We ran HSE06 hybrid DFT on Hg3S2Se(0 1 0) (Cc, no. 9) (slab thickness = 19.0 Å) and found that its electron affinity is 5.11 eV. When SrPtTeO6(11-20) (P312, no. 149) (slab thickness = 7.9 Å) is calculated with r2SCAN meta-GGA, the electron affinity is 5.25 eV. We ran N12-SX on a 2D sheet of SrS2O6 (strontium dithionate) (R3, no. 146) (1L) and found that its electron affinity is 1.53 eV. When LiBeAs(11-20) (P6_3mc, no. 186) (slab thickness = 7.7 Å) is calculated with r2SCAN meta-GGA, the electron affinity is 2.86 eV. When CdIn4Sb4S(11-20) (R3m, no. 160) (slab thickness = 6.8 Å) is calculated with GGA-PBEsol, the electron affinity is 4.39 eV. We ran HISS on ordered Mg0.5Zn0.5Se0.75Te0.25(0 1 0) (Cm, no. 8) (slab thickness = 4.2 Å) and found that its electron affinity is 2.90 eV. When a 2D sheet of ordered HfS1.5Se0.5 (Pm, no. 6) (layer count 2) is calculated with MGGAC (remark: doubtful), the electron affinity is 5.25 eV. We ran GGA-PBEsol on LaBiO3(0 1 0) (P2_1/c, no. 14) (slab thickness = 6.3 Å) and found that its electron affinity is 2.27 eV. We ran GGA-PBEsol on ordered Mg0.5Hg0.5Te(1 1 0) (I-42d, no. 122) (slab thickness = 9.1 Å) and found that its electron affinity is 3.92 eV. When the (100) surface of Cs2SnCl4Br2 (I4/mmm) (15.0 Å film) is calculated with HSE06 hybrid DFT, the electron affinity is 4.19 eV. Measurements on Gd2O3 (Ia-3) find an electron affinity of 2.5 eV. When A-type gadolinium sesquioxide(11-20) (slab thickness = 3.7 Å) is calculated with GGA-PBEsol, the electron affinity is 1.89 eV. When a (0 0 1) slab of KMnCl3 (potassium manganese trichloride) (P2_1/m, no. 11) (slab thickness = 8.0 Å) is calculated with GGA-PBEsol (remark: not the ground state), the electron affinity is 3.57 eV. When ordered In0.5Ga0.5P0.5Sb0.5(0 1 0) (Cm, no. 8) (slab thickness = 4.2 Å) is calculated with HSE06 hybrid DFT, the electron affinity is 3.42 eV. When the (110) surface of wolframite-type MgMoO4 (P2/c) (7.2 Å film) is calculated with r2SCAN meta-GGA, the electron affinity is 4.39 eV. We ran rev-vdW-DF2 on a sheet of ZrS3 (P21/m) (1 layer) and found that its electron affinity is 5.05 eV. We ran GGA-PBEsol on a (110) thin film of ZrO2 (zirconium(IV) oxide) (around 7 Å in thickness) and found that its electron affinity is 2.24 eV. We ran PBEsol+D3(BJ) on BaSrCdAs2(1 0 0) (Cmc2_1, no. 36) (slab thickness = 9.0 Å) and found that its electron affinity is 2.60 eV. We ran MS0 on the (11-20) surface of SrPbSe2 (R-3m) (8.7 Å film) and found that its electron affinity is 2.35 eV. When Ag2SiSe3(0 1 0) (P2_1/c, no. 14) (slab thickness = 6.9 Å) is calculated with r2SCAN meta-GGA, the electron affinity is 3.84 eV. We ran r2SCAN meta-GGA on the (110) surface of TlPbBr3 (Cmcm) (12.4 Å film) and found that its electron affinity is 3.35 eV. When Na2LiCoH6(11-20) (P-3m1, no. 164) (slab thickness = 10.0 Å) is calculated with r²SCAN+rVV10, the electron affinity is 2.66 eV. When a (110) thin film of Pb3S2I2 (thickness t ≈ 12 Å (ordered-cell indices)) is calculated with GGA-PBEsol, the electron affinity is 3.71 eV. We ran HSE06 hybrid DFT on the (100) surface of RhAsP (P21) (16.2 Å film) and found that its electron affinity is 5.16 eV. When the (100) surface of HoSF (P4/nmm) (7.5 Å film) is calculated with GGA-PBEsol, the electron affinity is 5.61 eV. We ran DFT-LDA on a 2D sheet of HfSn2S4Se2 (C2/m, no. 12) (layer count 3) and found that its electron affinity is 5.86 eV. We ran r²SCAN+D3(BJ) on Ga3Al2N2P3(1 0 0) (I-4m2, no. 119) (slab thickness = 5.4 Å) and found that its electron affinity is 4.69 eV. When Zr2N2Te(11-20) (P6_3/mmc, no. 194) (slab thickness = 7.3 Å) is calculated with r²SCAN+SOC, the electron affinity is 4.43 eV. When FrNa2AsS4(1 0 0) (I-42m, no. 121) (slab thickness = 14.4 Å) is calculated with r²SCAN+D3(BJ), the electron affinity is 3.49 eV. We ran SCAN on the (100) surface of Sn2Te5 (C2/m) (17.5 Å film) and found that its electron affinity is 3.90 eV. We ran r²SCAN+D3(BJ) on ordered Mg0.4Zn0.6S0.2Se0.8(0 1 0) (Imm2, no. 44) (slab thickness = 8.1 Å) and found that its electron affinity is 3.52 eV. When epsilon-diindium trisulfide(10-10) (slab thickness = 5.7 Å) is calculated with r2SCAN meta-GGA, the electron affinity is 4.46 eV. We ran r²SCAN+rVV10+SOC on the (010) surface of Sc3GaN4 (C2/m) (4.7 Å film) and found that its electron affinity is 3.00 eV.